First-principles data

CaRhIrSi₂ (space group I4̄m2, No. 119)
functional: r2SCAN meta-GGA
CIE L*: 75
CIELAB red-green coordinate a*: -2
CIE 1976 b* coordinate: 10
colour coordinate C* (CIELAB): 11

La3NiGa3Sn2 (space group P-62m)
functional: r2SCAN meta-GGA
CIE L*: 78
CIELAB red-green coordinate a*: 5
CIE 1976 b* coordinate: -2
colour coordinate C* (CIELAB): 6

La₂RhZnIn (space group P2₁/m, No. 11)
functional: r2SCAN meta-GGA
CIE L*: 78
CIELAB red-green coordinate a*: 0.00
CIE 1976 b* coordinate: 2
colour coordinate C* (CIELAB): 2

HfZr₅Si₄ (space group P4/m, No. 83)
functional: r2SCAN meta-GGA
CIE L*: 75
CIELAB red-green coordinate a*: 0.00
CIE 1976 b* coordinate: 5
colour coordinate C* (CIELAB): 5

Zr₃SnP (space group Cmcm, No. 63)
functional: r2SCAN meta-GGA
CIE L*: 74
CIELAB red-green coordinate a*: 2
CIE 1976 b* coordinate: 4
colour coordinate C* (CIELAB): 5

Nb12P7 (space group P-6)
functional: r2SCAN meta-GGA
CIE L*: 80
CIELAB red-green coordinate a*: 2
CIE 1976 b* coordinate: 1
colour coordinate C* (CIELAB): 2

NpB₂ (space group P6/mmm, No. 191)
functional: r2SCAN meta-GGA
CIE L*: 80
CIELAB red-green coordinate a*: 1
CIE 1976 b* coordinate: 1
colour coordinate C* (CIELAB): 2

LaNi₂Al₉ (space group I4₁/amd, No. 141)
functional: r2SCAN meta-GGA
CIE L*: 85
CIELAB red-green coordinate a*: -2
CIE 1976 b* coordinate: 3
colour coordinate C* (CIELAB): 4

Zr2Si (space group I4/mmm)
functional: r2SCAN meta-GGA
CIE L*: 79
CIELAB red-green coordinate a*: 0.00
CIE 1976 b* coordinate: 5
colour coordinate C* (CIELAB): 5

Ba₄ZnIn (space group P4/mmm, No. 123)
functional: r2SCAN+rVV10
CIE L*: 78
CIELAB red-green coordinate a*: 0.00
CIE 1976 b* coordinate: 10
colour coordinate C* (CIELAB): 10

La2Pd6As (space group C2/m)
functional: r2SCAN meta-GGA
CIE L*: 74
CIELAB red-green coordinate a*: 1
CIE 1976 b* coordinate: 3
colour coordinate C* (CIELAB): 3

RhGaGe₂ (space group Cmcm, No. 63)
functional: r2SCAN meta-GGA
CIE L*: 79
CIELAB red-green coordinate a*: -1
CIE 1976 b* coordinate: 0.00
colour coordinate C* (CIELAB): 1

BaAg₂Au₄ (space group I4/mmm, No. 139)
functional: r2SCAN meta-GGA
CIE L*: 82
CIELAB red-green coordinate a*: -4
CIE 1976 b* coordinate: 8
colour coordinate C* (CIELAB): 9

Rh₄Pt₂Sn₂B (space group I4/mmm, No. 139)
functional: r2SCAN meta-GGA
CIE L*: 83
CIELAB red-green coordinate a*: -1
CIE 1976 b* coordinate: 4
colour coordinate C* (CIELAB): 4

ScZr5 (space group Amm2)
functional: r2SCAN meta-GGA
CIE L*: 83
CIELAB red-green coordinate a*: -1
CIE 1976 b* coordinate: 1
colour coordinate C* (CIELAB): 1

Ti₂AuGa₃ (space group Imm2, No. 44)
functional: r2SCAN meta-GGA
CIE L*: 75
CIELAB red-green coordinate a*: 0.00
CIE 1976 b* coordinate: 1
colour coordinate C* (CIELAB): 1

La2RuCu3Ga4 (space group P-4m2)
functional: r2SCAN meta-GGA
CIE L*: 80
CIELAB red-green coordinate a*: -1
CIE 1976 b* coordinate: 4
colour coordinate C* (CIELAB): 4

NiAu4Zn5 (space group P4/mmm)
functional: r2SCAN meta-GGA
CIE L*: 84
CIELAB red-green coordinate a*: 3
CIE 1976 b* coordinate: 4
colour coordinate C* (CIELAB): 5

Sc₄NiC₂Bi (space group P6̄m2, No. 187)
functional: r2SCAN meta-GGA
CIE L*: 75
CIELAB red-green coordinate a*: -3
CIE 1976 b* coordinate: 3
colour coordinate C* (CIELAB): 4

Mg₃WRh₄ (space group P4/mmm, No. 123)
functional: r2SCAN meta-GGA
CIE L*: 79
CIELAB red-green coordinate a*: 1
CIE 1976 b* coordinate: 5
colour coordinate C* (CIELAB): 5

MgPd₂Cu (space group Fm3̄m, No. 225)
functional: r2SCAN meta-GGA
CIE L*: 82
CIELAB red-green coordinate a*: 2
CIE 1976 b* coordinate: 6
colour coordinate C* (CIELAB): 6

Sc₂CSb (space group P6₃/mmc, No. 194)
functional: r2SCAN meta-GGA
CIE L*: 77
CIELAB red-green coordinate a*: 0.00
CIE 1976 b* coordinate: 3
colour coordinate C* (CIELAB): 3

Ca₃Pd₂Ag (space group P4/mmm, No. 123)
functional: r2SCAN meta-GGA
CIE L*: 86
CIELAB red-green coordinate a*: 5
CIE 1976 b* coordinate: 11
colour coordinate C* (CIELAB): 12

TaPd₅Au₂ (space group I4/mmm, No. 139)
functional: r2SCAN meta-GGA
CIE L*: 84
CIELAB red-green coordinate a*: -1
CIE 1976 b* coordinate: 3
colour coordinate C* (CIELAB): 3